When a free-standing ZrO2 slab (parent phase: cubic Fm-3m, orientation: (100), cation layers: 8) (bare, held to its symmetry) is calculated with r2SCAN+rVV10 (remark: not checked against measurements; keeps its phase only while its symmetry is held), the surface stress along the cell's 5.08 Å edge (positive if tensile) is -6.58 N/m, the surface stress perpendicular to the cell's 5.08 Å edge (positive if tensile) is -1.01 N/m and the magnitude of the shear surface stress along the cell's 5.08 Å edge is 0.00 N/m.